Computed values

Compound  Space group  Theory  Result
Hg4Cu3  I4/mmm  DFT-PBEsol  ρ_calc 13.99 g/cm^3; average nearest-neighbor distance 2.671 angstrom; lattice parameter along the a axis 3.050 angstrom; c lattice constant 25.33 angstrom; Hg-site bond distance averaged over the first neighbor shell 2.985 angstrom
MoPdSi  Pnma  DFT-PBEsol  ρ_calc 9.076 g/cm^3; average nearest-neighbor distance 2.416 angstrom; lattice parameter along the a axis 5.997 angstrom; b 3.863 angstrom; c lattice constant 7.280 angstrom; average Mo-site bond length (15 nearest neighbors) 2.892 angstrom
potassium hexafluorotantalate(V) (KTaF6)  R-3m  DFT-HSE06  ρ_calc 3.874 g/cm^3; average nearest-neighbor distance 2.065 angstrom; lattice parameter along the a axis 5.614 angstrom; c lattice constant 15.74 angstrom; average K-site bond length (12 nearest neighbors) 3.187 angstrom
Y4SiGeTe2  Cmmm  DFT-r2SCAN  ρ_calc 5.402 g/cm^3; average nearest-neighbor distance 2.998 angstrom